r2SCAN run on Sr2InPaO6 (strontium indium protactinium oxide) (P2_1/c), (001) face finished: specific surface energy = 1.08 J/m²
r2SCAN run on Sc5HfSe8 (Immm), (101) surface finished: specific surface energy = 0.48 J/m²
r2SCAN run on Ra2Hf6N9 (radium hafnium nitride) (P2_1/c), (001) face finished: specific surface energy = 0.23 J/m²
r2SCAN run on Sc4C2SbHF (0001) surface (R3m) finished: specific surface energy = 0.28 J/m²
r2SCAN run on SrLaMgTaO6 (P21), (11-2) surface finished: specific surface energy = 1.48 J/m²
r2SCAN run on Sr4ThO2(O2)4 (I4/m), (001) surface finished: specific surface energy = 0.61 J/m²
PBEsol run on KLa2Te3 (potassium lanthanum telluride) (P6_3/mmc), (0001) face finished: specific surface energy = 0.37 J/m²
r2SCAN run on Be3GePN5 (11-2) surface (C2) (remark: may be polar) finished: specific surface energy = 2.77 J/m²
r2SCAN run on Tm3Rh4Ge13 (Pm-3n), (110) surface finished: specific surface energy = 1.03 J/m²
r2SCAN+rVV10 run on IrSiTe (11-1) surface (C2/c) finished: specific surface energy = 1.47 J/m²
r2SCAN run on Lu3CuSiS7 (P63), (10-11) surface (remark: perhaps lowered by a distortion) finished: specific surface energy = 0.70 J/m²
r2SCAN run on MoSb2S (10-1) surface (P2_1/m) (remark: perhaps lowered by a distortion) finished: specific surface energy = 0.47 J/m²
r2SCAN run on KLa2InO5 (potassium lanthanum indium oxide) (I4/mcm), (110) face finished: specific surface energy = 0.91 J/m²
r2SCAN+rVV10 run on HfGe8Si3Se24 (211) surface (P1) finished: specific surface energy = 0.55 J/m²
r2SCAN run on Au4In3Sb3 (gold indium antimonide) (P3m1), (0001) face, differently terminated finished: specific surface energy = 0.48 J/m²
r2SCAN run on La-Pt-Au compound LaPt3Au2 (R3m), (10-11) face finished: specific surface energy = 1.32 J/m²
r2SCAN+U+rVV10 run on Cs2Cu3O4 (cesium copper oxide) (R-3m), (02-21) face finished: specific surface energy = 0.74 J/m²
r2SCAN+rVV10 run on HgZn4BeTe6 (mercury zinc beryllium telluride) (P-42_1m), (111) face (remark: may be polar) finished: specific surface energy = 0.53 J/m²
r2SCAN run on FeB (Cmcm), (111) surface finished: specific surface energy = 2.17 J/m²
r2SCAN run on KBe4P3 (R-3m), (10-17) surface finished: specific surface energy = 0.46 J/m²
r2SCAN run on Li8MgNi (R-3m), (0001) surface, no spin finished: specific surface energy = 0.51 J/m²
r2SCAN run on Li2W2O7 (P-1), (010) surface finished: specific surface energy = 0.40 J/m²
r2SCAN run on Bi8In2RhIrTa4O28 (P1), (010) surface (remark: may be polar) finished: specific surface energy = 0.85 J/m²
r2SCAN run on TiZn16Sn7Si8As32 (112) surface (P-4) (remark: may be polar) finished: specific surface energy = 0.80 J/m²